DFT results

GGA-PBE predicts that MnPt4Ni3 (P4mm) has a DOS within ~0.2 eV of EF of 1.420 states/eV per atom, a spin polarisation of the electronic states near the Fermi level of -32.64 % and a largest local magnetic moment (spin contribution) of 3.603 μ_B.
GGA-PBEsol predicts that Fe7Co (Immm) ((001) in-plane biaxial strain of -0.5%) has a magnetic moment per atom of 2.20 μB per atom.
DFT-LDA gives silver sulfide (Fm-3m) (using the Na2S cell parameters) a mean nearest-neighbour distance of 2.768 Å and a mean Ag-site bond distance (CN = 4) of 2.768 Å.
r²SCAN gives Pb2SnZrO6 (P4/mmm) (remark: doubtful) a harmonic mean of the directional hole effective masses of 0.551 m_0.
GGA-PBE predicts that Bi4SbO4Br (C2/m) has a density of 8.765 g/cm³, a mean nearest-neighbour distance of 2.518 Å, a lattice parameter a of 13.45 Å, a unit-cell parameter b of 3.985 Å, a lattice parameter c of 8.124 Å and a ∠(a, c) of the conventional cell of 106.5 deg.
PBE0 gives In8SeSTe6 (Cmm2) a theoretical bandgap of 1.10 eV.
PET-OMAD-S (machine-learned potential) predicts that HfIn3N4 (Pm-3m) has a volume of 12.5 A^3/atom.
optB88-vdW gives BeFeNi2 (P4/mmm) ((001) in-plane biaxial strain of +1.5%) a magnetic moment per atom of 0.81 μB per atom.
GGA-PBE predicts that ordered Mg0.5Zn0.5O (Pmn2_1) has a density of 4.122 g/cm³ and a mean nearest-neighbour distance of 1.990 Å.
GGA-PBEsol gives hcp Ir (P63/mmc) (+1% biaxial strain in the (0001) plane) a minimum optical phonon frequency ω_min at the Γ point (imaginary modes negative) of 126.6 cm-1.
MS2 gives pyrochlore ytterbium titanate a CBM effective mass of 0.99 m_0.
GGA-PBE gives delta-niobium nitride (at 2.5 GPa) (remark: doubtful) a DOS within ~0.2 eV of EF of 0.452 states/eV per atom.
r²SCAN gives ZrTiV4Si12 (P2) (sheared by +2.25% between the [100] and [010] axes) a mean nearest-neighbour distance of 2.492 Å, a d_min(V–first shell) of 2.462 Å and a longest V–X distance (X = first-shell neighbor) of 2.771 Å.
MACE-MPA-0 (machine-learned potential) predicts that La3Sn2N3O4 (Immm) has a formation energy per atom of -1.78 eV atom⁻¹.
r²SCAN predicts that CoCu4 (R-3m) has a DOS within ~0.2 eV of EF of 0.417 states/eV per atom, a spin polarisation of the electronic states near the Fermi level of -33.88 % and a largest local magnetic moment (spin contribution) of 1.903 μ_B.
GGA-PBEsol gives a sheet of AgBiCl4 a CBM effective mass of 0.53 m_0.
r²SCAN predicts that YLuTa2O8 (P2) ((010) in-plane biaxial strain of +2.4%) has a CBM effective mass of 1.91 m_0.
MACE-MPA-0 (machine-learned potential) predicts that Mg2CdZnO4 (P4mm) (P4mm ordered phase, 29% dissimilar pairs) has a volume of 11.1 A^3/atom.
MACE-MPA-0 (machine-learned potential) predicts that TaNbSb2 (Imm2) has a polycrystalline shear modulus in the Voigt-Reuss-Hill approximation of 70.78 GPa, an aggregate Young's modulus Y (VRH) of 183.1 GPa, a Poisson's ratio νH in the Hill approximation of 0.293, an isotropic aggregate VP of 4.923 km/s, a polycrystalline shear wave velocity of 2.663 km/s and a Debye temperature (elastic) of 318.1 K.
GGA-PBE predicts that Ca2Ni2Ge (Fdd2) has a largest local magnetic moment (spin contribution) of 0.000 μ_B.
GGA-PBEsol predicts that TaVS5 (I4mm) has a volume of 30.9 A^3/atom.
SevenNet-l3i5 (machine-learned potential) gives RuPb2TaO6 (Fm-3m) (remark: without LO-TO splitting) a maximum zone-center phonon frequency (no LO-TO splitting) of 824 cm-1.
r²SCAN gives ordered W0.25Mo0.75C (P6_3/mmc) ((0001) in-plane biaxial strain of +2.4%, no out-of-plane cell relaxation) a mean nearest-neighbour distance of 2.233 Å, a d_min(W–first shell) of 2.228 Å and a longest W–X distance (X = first-shell neighbor) of 2.228 Å.
LDA+SOC predicts that SiGa (P6_3/mmc) (remark: doubtful: it includes the strain energy of another functional's geometry) has a total-energy difference E − E_I-4m2 of 80.71 meV atom⁻¹.